- tantalum disilicide (space group P6222), shear displacement of 1/3[2-1-10] across the (01-10) slip plane, interplanar spacing 0.66 Å at the slip plane: PBEsol on r2SCAN geometries (remark: not checked against measurements) unstable stacking fault energy γ_usf with relaxation only normal to the slip plane 3026 mJ/m²
- α-cristobalite SiO2(101) with 4.9 single silanols per nm², etch step (*O)SiF3 + H2S(g) → *OH + SiF3(SH)(g) (H2S breaking the last Si-O back bond; once the site has reacted with 2 HF), 1.63 nm² cell: HSE06-D3(BJ)//r2SCAN+rVV10 calculated band gap of the thin slab before the reaction step, including surface states 7.73 eV, E_HOMO − E_vac of the slab before reaction -9.20 eV, vacuum-referenced lowest unoccupied eigenvalue of the slab prior to the step -1.47 eV, calculated transition-state bandgap of the thin slab with surface states 6.54 eV, calculated band gap E_g of the thin slab after reaction (surface states included, any gas-phase product removed) 7.68 eV, slab HOMO energy vs. vacuum after reaction, with any gas-phase product removed -8.99 eV